DFT results

## HfO<sub>2</sub> in the antipolar orthorhombic phase, space group Pbca (No. 61), epitaxial constraint: polar phase (101), biaxial strain 0%, orientation chosen by lowest energy for this phase
HSE06 on r2SCAN+rVV10 geometries results
remark: not checked against measurements
highest occupied state relative to that of the polar Pca2_1 film (anion alignment): -0.11 eV
conduction-band-minimum shift from the polar Pca21 film's value, anion-aligned: -0.21 eV

## Pca2₁ Hf<sub>0.5</sub>Zr<sub>0.5</sub>O<sub>2</sub> with 3.12% Ca on cation sites, compensated by vacancies on 1.56% of O sites, in-plane lattice fixed to the polar phase's (001) plane at -3% biaxial strain, most stable orientation of this phase, one Zr<sub>16</sub>Hf<sub>15</sub>CaO<sub>63</sub> special quasirandom structure
HSE06 on r2SCAN+rVV10 geometries results
remark: not checked against measurements
highest occupied state relative to that of the polar Pca2_1 film (anion alignment): -0.12 eV
conduction-band-minimum shift from the polar Pca21 film's value, anion-aligned: -0.12 eV

## Ti:Hf<sub>0.5</sub>Zr<sub>0.5</sub>O<sub>2</sub> in the antipolar Pbca phase, 6.25 cation% Ti, in-plane lattice fixed to the polar phase's (001) plane at 0% biaxial strain, most stable orientation of this phase, one Hf<sub>15</sub>Zr<sub>15</sub>Ti<sub>2</sub>O<sub>64</sub> special quasirandom structure
HSE06 on r2SCAN+rVV10 geometries results
remark: not checked against measurements
highest occupied state relative to that of the polar Pca2_1 film (anion alignment): -0.12 eV
conduction-band-minimum shift from the polar Pca21 film's value, anion-aligned: -0.12 eV

## t-phase Hf<sub>0.5</sub>Zr<sub>0.5</sub>O<sub>2</sub> (P42/nmc) with 6.25% Sc (cation-site basis) and 1.56% compensating O vacancies (O-site basis), in-plane lattice fixed to the polar phase's (001) plane at 0% biaxial strain, most stable orientation of this phase, one Hf<sub>15</sub>Zr<sub>15</sub>Sc<sub>2</sub>O<sub>63</sub> special quasirandom structure
HSE06 on r2SCAN+rVV10 geometries results
remark: not checked against measurements
highest occupied state relative to that of the polar Pca2_1 film (anion alignment): -0.12 eV
conduction-band-minimum shift from the polar Pca21 film's value, anion-aligned: 0.44 eV

## monoclinic P21/c HfO<sub>2</sub> doped with 6.25% Ti on the cation sites, in-plane lattice fixed to the polar phase's (001) plane at -1% biaxial strain, most stable orientation of this phase, one Hf<sub>30</sub>Ti<sub>2</sub>O<sub>64</sub> special quasirandom structure
HSE06 on r2SCAN+rVV10 geometries results
remark: not checked against measurements
highest occupied state relative to that of the polar Pca2_1 film (anion alignment): -0.06 eV
conduction-band-minimum shift from the polar Pca21 film's value, anion-aligned: 0.01 eV

## t-phase HfO<sub>2</sub> (P42/nmc) with 3.12% Mg (cation-site basis) and 1.56% compensating O vacancies (O-site basis), in-plane lattice fixed to the polar phase's (001) plane at -3% biaxial strain, most stable orientation of this phase, one Hf<sub>31</sub>MgO<sub>63</sub> special quasirandom structure
HSE06 on r2SCAN+rVV10 geometries results
remark: not checked against measurements; the tetragonal cell is distorted, and is tetragonal only on average
highest occupied state relative to that of the polar Pca2_1 film (anion alignment): -0.09 eV
conduction-band-minimum shift from the polar Pca21 film's value, anion-aligned: 0.48 eV

## monoclinic P21/c Hf<sub>0.5</sub>Zr<sub>0.5</sub>O<sub>2</sub> doped with 6.25% Ce on the cation sites, in-plane lattice fixed to the polar phase's (111) plane at -1% biaxial strain, most stable orientation of this phase, one Hf<sub>15</sub>Zr<sub>15</sub>Ce<sub>2</sub>O<sub>64</sub> special quasirandom structure
HSE06 on r2SCAN+rVV10 geometries results
remark: not checked against measurements; the monoclinic phase is strongly distorted
highest occupied state relative to that of the polar Pca2_1 film (anion alignment): -0.16 eV
conduction-band-minimum shift from the polar Pca21 film's value, anion-aligned: -0.05 eV